{"compound": "AgInZrS4", "space_group": "Imma", "system": "at 300 K", "method": "r2SCAN", "frequency below which heat is carried in 100 nm grains (50%) [cm-1]": 40, "frequency below which heat is carried in 100 nm grains (90%) [cm-1]": 177}
{"compound": "triclinic BaMn2(P2O7)2", "space_group": "No. 2", "system": "for T = 300 K", "method": "r2SCAN+U", "frequency below which heat is carried in 100 nm grains (50%) [cm-1]": 87, "frequency below which heat is carried in 100 nm grains (90%) [cm-1]": 318}
{"compound": "triclinic ZnCrP2O7", "space_group": "No. 2", "system": "for T = 300 K", "method": "r2SCAN+U", "frequency below which heat is carried in 100 nm grains (50%) [cm-1]": 88, "frequency below which heat is carried in 100 nm grains (90%) [cm-1]": 298}
{"compound": "triclinic Fe14O15", "space_group": "No. 2", "system": "for T = 300 K", "method": "r2SCAN+U", "frequency below which heat is carried in 100 nm grains (50%) [cm-1]": 80, "frequency below which heat is carried in 100 nm grains (90%) [cm-1]": 202}
{"compound": "orthorhombic CoFeO(PO4)", "space_group": "No. 62", "system": "for T = 600 K", "method": "r2SCAN+U", "frequency below which heat is carried in 100 nm grains (50%) [cm-1]": 78, "frequency below which heat is carried in 100 nm grains (90%) [cm-1]": 344}
{"compound": "ilmenite NaSbO3", "system": "for T = 300 K", "method": "r2SCAN", "frequency below which heat is carried in 100 nm grains (50%) [cm-1]": 87, "frequency below which heat is carried in 100 nm grains (90%) [cm-1]": 206}
{"compound": "orthorhombic MgSe2O5", "space_group": "No. 60", "system": "for T = 600 K", "method": "r2SCAN", "frequency below which heat is carried in 100 nm grains (50%) [cm-1]": 59, "frequency below which heat is carried in 100 nm grains (90%) [cm-1]": 279}
{"compound": "trigonal LiRhS2", "space_group": "No. 164", "system": "for T = 600 K", "method": "r2SCAN", "frequency below which heat is carried in 100 nm grains (50%) [cm-1]": 120, "frequency below which heat is carried in 100 nm grains (90%) [cm-1]": 185}
{"compound": "rhombohedral Ni2FeRhO6", "space_group": "No. 146", "system": "for T = 300 K", "method": "r2SCAN+U", "frequency below which heat is carried in 100 nm grains (50%) [cm-1]": 111, "frequency below which heat is carried in 100 nm grains (90%) [cm-1]": 228}
{"compound": "LaPtAlO6", "space_group": "P312", "system": "at 300 K", "method": "r2SCAN", "frequency below which heat is carried in 100 nm grains (50%) [cm-1]": 67, "frequency below which heat is carried in 100 nm grains (90%) [cm-1]": 201}
{"compound": "hexagonal RbAgTe", "space_group": "No. 194", "system": "for T = 300 K", "method": "r2SCAN+rVV10", "frequency below which heat is carried in 100 nm grains (50%) [cm-1]": 40, "frequency below which heat is carried in 100 nm grains (90%) [cm-1]": 73}
{"compound": "monoclinic Ba3SnP3", "space_group": "No. 14", "system": "for T = 300 K", "method": "r2SCAN+rVV10", "frequency below which heat is carried in 100 nm grains (50%) [cm-1]": 31, "frequency below which heat is carried in 100 nm grains (90%) [cm-1]": 104}